formula; symmetry; functional; remark; enthalpy of formation [eV/atom]
AgScO2; P3m1; MACE-MPA-0 (machine-learned potential); -; -2.06
tetragonal ordered AlSb0.5As0.5; #115; r2SCAN+D3(BJ)-ATM; doubtful: it includes the strain energy of another functional's geometry; -0.38